First-principles data

HSE06-D3(BJ)//r2SCAN+rVV10 run on Si(110), with one H on each top Si atom, etch step (*Si)(*SiH)2SiH + HF(g) + NH3(g) → (*Si)(*SiH)2SiF + H2(g) + NH3(g) (HF replacing H, with NH3 as the proton's relay), 1.25 nm² cell (remark: r2SCAN+rVV10 missed its lab check on barriers) finished: E(TS) − E(adsorbed reactants) = 0.95 eV, TS energy relative to isolated reactants = 0.10 eV, reverse barrier height measured from the adsorbed product state = 1.16 eV
ωB97M-V//r2SCAN+rVV10 run on hydroxylated m-ZrO2(-111) slab carrying 4.5 bridging OH per nm², reaction O-H* + Ru(dmpd)2 → O-Ru(dmpd)* + Hdmpd (Ru(dmpd)2 = bis(2,4-dimethylpentadienyl)ruthenium), A = 1.33 nm² per cell (remark: r2SCAN+rVV10 missed its lab check on barriers) finished: E_TS − E_IS, with the adsorbed state as initial state (IS) = 1.51 eV, E_TS relative to the separated reactants = 0.29 eV
ωB97M-V//r2SCAN+rVV10 run on a-HfO2 surface, F surface density 6.7 nm⁻², ligand transfer F* + Si(CH3)3(NMe2) → NMe2* + SiF(CH3)3, which hands NMe2 to a top Hf atom (originally bonded to 5 F and 1 O), surface area of 1.19 nm² per cell (remark: r2SCAN+rVV10 missed its lab check on barriers; one patch of a glass that a learned potential made; the surface is metastable, as it has a lower form) finished: forward activation barrier starting from the adsorbed reactant = 1.28 eV, transition state energy with respect to the separated reactants = 0.02 eV, E_a,rev (from the adsorbed products) = 0.53 eV, effective barrier including desorption, defined as the largest rise from any state to a later state = 1.28 eV
rev-vdW-DF2 on r2SCAN+rVV10 geometries run on B- and P-doped silica glass with B:P:Si = 3:2:14 (simulated as Si28B6P4O75), reaction P=O + H2O → P(OH)-OH of one molecule with one P=O bond, average of 3 typical bonds (remark: barely checked against measurements; the glass is a bond-switching model; probably about 0.2 eV too low, to judge by coupled cluster on molecules; at some sites it includes the molecule's move from another atom, where it may react more easily) finished: E_TS − E(lowest state of the molecule beside the bond) = 1.43 eV
HSE06-D3(BJ)//r2SCAN+rVV10 run on β-Si3N4(0001) with 6.0 NH2 and 6.0 NH per nm², etch step (*N)2(*NH)SiF + H2O(g) → (*N)2SiF(OH)···*NH2 (H2O adding across the Si-N back bond (to *NH); biaxially strained by -4%), 1.38 nm² cell (remark: r2SCAN+rVV10 missed its lab check on barriers) finished: E(TS) − E(adsorbed reactants) = 1.97 eV, TS energy relative to isolated reactants = 1.54 eV, E_a,rev = 0.77 eV
r2SCAN on r2SCAN+rVV10 geometries run on a-SiN:H ([H] = 20 at.%, cell composition Si44N62H26), reaction Si-N + CH3OH → Si-OCH3 + H-N of one molecule with one Si-N bond, at one 1.79 Å bond picked for a low transition state, with the attacked Si bonded to 1 H and 3 N, and the leaving N to 1 H and 2 Si at angles of 119° and 126° to the bond (remark: barely checked against measurements; the glass is a bond-switching model; probably about 0.2 eV too low, to judge by coupled cluster on molecules) finished: E_TS − E(lowest state of the molecule beside the bond) = 0.36 eV
RPBE//r2SCAN+rVV10 run on H-covered 4H-SiC(0001), reaction SiHCl(g) + H* → SiH2Cl* (insertion in a surface bond) at a surface Si atom, A = 0.98 nm² per surface cell (remark: not checked against measurements) finished: surface reaction barrier from the adsorbed reactant, E_act = 0.36 eV, E_TS relative to separated reactants = 0.37 eV, E_a,rev = 1.63 eV
r2SCAN+rVV10 run on AlN(0001), with NH2 on three in four of the top Al atoms and NH3 on the rest, carrying the product of N-H* + Mo(NtBu)2(NMe2)2 → N-Mo(NtBu)2(NMe2)* + HNMe2, reaction Mo(NtBu)2(NMe2)* + H2 → MoH(NtBu)(NHtBu)(NMe2)*, A = 1.00 nm² per cell (remark: not checked against measurements; the polar slab has an unscreened field; the precursor's own reaction is doubtful) finished: E_TS − E_IS, with the adsorbed state as initial state (IS) = 1.80 eV, E_TS relative to the separated reactants = 1.70 eV, reaction energy from the separated reactants to the adsorbed products = 0.60 eV
r2SCAN+rVV10 run on amorphous SiO2 film surface with an areal OH density of 4.1/nm², reaction O-H* + HfCpCl3 → O-Hf(C5H5)Cl2* + HCl (HfCpCl3 = trichloro(cyclopentadienyl)hafnium), A = 1.45 nm² per cell (remark: this method missed its lab check on barriers; a lower path may exist; one patch of a glass that a learned potential made; the slab has a lower form) finished: E_TS − E_IS, with the adsorbed state as initial state (IS) = 0.72 eV, E_TS relative to the separated reactants = -0.41 eV
rev-vdW-DF2//r2SCAN+rVV10 run on bare Mo(110) surface, reaction PhCOOH → C7H5O2* + H* (by O-H scission; PhCOOH = benzoic acid), A = 1.12 nm² per cell (remark: r2SCAN+rVV10 missed its lab check on barriers) finished: E_TS − E_IS, with the adsorbed state as initial state (IS) = 0.61 eV, E_TS relative to the separated reactants = -3.17 eV
RPBE//r2SCAN+rVV10 run on bare Rh(111) surface, reaction CoCp(CO)2 → Co(C5H5)(CO)* + CO* (dissociative adsorption), A = 0.99 nm² per surface cell (remark: r2SCAN+rVV10 missed its lab check on barriers; its electronic state is in doubt; r2SCAN+rVV10's magnetism here may be an artefact) finished: surface reaction barrier from the adsorbed reactant, E_act = 0.05 eV, E_TS relative to separated reactants = -0.99 eV, E_a,rev = 0.52 eV
r2SCAN+rVV10 run on Si0.5Ge0.5(001)-2×1 with H surface coverage, in-plane lattice constant fixed to that of Si (ε = −2.0%), reaction Si2H6(g) + H* → SiH3* + SiH4(g) (exchange with a surface group; the molecule's Si atom gives one of its own H atoms to the leaving group, and takes the surface's) at a surface Si atom, A = 2.36 nm² per surface cell (remark: not checked against measurements; one random arrangement of the alloy) finished: surface reaction barrier from the adsorbed reactant, E_act = 1.86 eV, E_TS relative to separated reactants = 1.51 eV, activation energy of the reverse reaction starting from the adsorbed products = 1.96 eV, energetic span of the reaction path, desorption included (largest rise from any state to a later one) = 1.86 eV
rev-vdW-DF2//r2SCAN+rVV10 run on amorphous Ta2O5 film surface with an areal OH density of 4.7/nm², reaction O-H* + Ru(EtCp)(dmpd) → O-Ru(dmpd)* + EtCpH (Ru(EtCp)(dmpd) = (2,4-dimethylpentadienyl)(ethylcyclopentadienyl)ruthenium), A = 1.27 nm² per cell (remark: r2SCAN+rVV10 missed its lab check on barriers; one patch of a glass that a learned potential made; the saddle may be that of another motion; the slab has a lower form) finished: E_TS − E_IS, with the adsorbed state as initial state (IS) = 1.33 eV, E_TS relative to the separated reactants = 0.11 eV
HSE06-D3(BJ)//r2SCAN+rVV10 run on Ge(111) surface with each topmost Ge atom bonded to one Cl atom, etch step (*Ge)3GeCl + MeOH(g) → (*Ge)3Ge(OCH3) + HCl(g) (MeOH replacing Cl), simulation cell of 1.25 nm² (remark: r2SCAN+rVV10 missed its lab check on barriers) finished: E(TS) − E(adsorbed reactants) = 1.23 eV, TS energy relative to isolated reactants = 1.04 eV, reverse barrier height measured from the adsorbed product state = 0.71 eV, overall reaction barrier, taken as the greatest climb from any state to a later one on the energy profile including desorption = 1.23 eV
PBE0-D3(BJ) on r2SCAN+rVV10 geometries run on non-crystalline Si2N2O, reaction Si-N + HBr → Si-Br + H-N of one molecule with one Si-N bond, via the lowest-energy TS located among the bonds studied (remark: barely checked against measurements; a learned potential made the glass; probably about 0.2 eV too low, to judge by coupled cluster on molecules; the molecule may have easier ways to react; the attacked bond doesn't fully break) finished: E_TS − E(lowest state of the molecule beside the bond) = 0.25 eV
r2SCAN+rVV10 run on clean (110) surface of GaAs, reaction AsH3(g) → AsH2* + H* (dissociative adsorption; AsH2 goes to the Ga atom and H to the As atom) at two top atoms that surface each other across a trough (bare Ga and bare As), A = 1.35 nm² per surface cell (remark: this method missed its lab check on barriers) finished: surface reaction barrier from the adsorbed reactant, E_act = 0.44 eV, E_TS relative to separated reactants = -0.22 eV, E_a,rev = 0.23 eV
optB88-vdW//r2SCAN+rVV10 run on Cu2O(100) slab with 5.6 bridge-bonded OH per nm² (native Cu oxide model), reaction O-H* + HfCpCl3 → O-Hf(C5H5)Cl2* + HCl (HfCpCl3 = trichloro(cyclopentadienyl)hafnium), A = 1.43 nm² per cell (remark: r2SCAN+rVV10 missed its lab check on barriers; includes a rearrangement of the surface) finished: E_TS − E_IS, with the adsorbed state as initial state (IS) = 0.63 eV
HSE06-D3(BJ)//r2SCAN+rVV10 run on OH-terminated a-InGaZnO4, 6.9 OH/nm², etch step *In + *OH + HF(g) → *In-F + H2O(g) (HF turning OH into H2O, with its F going to In), surface area of 1.16 nm² per cell (remark: not checked against measurements; a higher saddle may lie on the way; one patch of a glass that a learned potential made; the saddle covers only a later part of the step; the surface is metastable, as it has a lower form) finished: E_TS − E_IS = 0.05 eV, transition state energy with respect to the separated reactants = -0.95 eV, effective barrier including desorption, defined as the largest rise from any state to a later state = 0.61 eV
r2SCAN+rVV10 run on GaN(10-10), with one OH on each top Ga and one H on each top N, etch step *Ga + *OH + HBr(g) → *Ga-Br + H2O(g) (HBr turning OH into H2O), 0.99 nm² cell (remark: not checked against measurements; a higher saddle may lie on the way; the saddle covers only a later part of the step) finished: reaction barrier relative to the initial structure of the pathway = 0.33 eV, TS energy relative to isolated reactants = -0.78 eV, overall reaction barrier, taken as the greatest climb from any state to a later one on the energy profile including desorption = 0.74 eV
optB88-vdW//r2SCAN+rVV10 run on amorphous TiO2 with 4.1 OH per nm², reaction Mo(CO)6 → Mo(CO)5* + CO, 1.46 nm² cell (remark: r2SCAN+rVV10 missed its lab check on barriers; one patch of a glass that a learned potential made) finished: E_TS − E_IS, with the adsorbed state as initial state (IS) = 1.32 eV, E_TS relative to the separated reactants = 0.49 eV
optB88-vdW//r2SCAN+rVV10 run on bare Co(0001), reaction Ru(EtCp)2 → C14H17Ru* + H* (by C-H scission; Ru(EtCp)2 = bis(ethylcyclopentadienyl)ruthenium), 0.84 nm² cell (remark: r2SCAN+rVV10 missed its lab check on barriers; a lower, reacted state exists; crowded by its periodic images; the saddle may be that of another motion) finished: E_TS − E_IS, with the adsorbed state as initial state (IS) = 0.69 eV
r2SCAN+rVV10 run on pristine C54-TiSi2(001), reaction SiMe2(NMe2)2 → SiMe2(NMe2)* + NMe2* (with further changes of bonds; SiMe2(NMe2)2 = bis(dimethylamino)dimethylsilane), A = 1.57 nm² per cell (remark: this method missed its lab check on barriers; a lower path may exist; other bonds change too; the slab has a lower form) finished: E_TS − E_IS, with the adsorbed state as initial state (IS) = 0.47 eV, E_TS relative to the separated reactants = -0.81 eV
r2SCAN+rVV10 run on organosilicate glass (SiCOH) in porous form (methyl:Si = 2:3, cell formula Si27C18O45H54), reaction Si-O + H2 → Si-H + H-O of one molecule with one Si-O bond, via the lowest-energy TS located among the bonds studied (remark: barely checked against measurements; the glass is a bond-switching model; probably about 0.2 eV too low, to judge by coupled cluster on molecules) finished: E_TS − E(lowest state of the molecule beside the bond) = 2.42 eV
r2SCAN+rVV10 run on hydroxylated β-Ga2O3(010), with 5.8 terminal OH and 5.8 bridging OH per nm², etch step HBr(g) → Br (on 1 Ga) + H (on 1 OH) (HBr splitting its H-Br bond, starting over Ga and O), simulation cell of 1.37 nm² (remark: not checked against measurements; no saddle was found; the barrier from the intact adsorbed state is unknown) finished: reaction barrier relative to the initial structure of the pathway = 0.00 eV